First-principles data

DFT-PBE run on ordered Mg0.5Cd0.5S0.5Se0.5 in Pmm2 finished: V/N = 26.3 Å^3/atom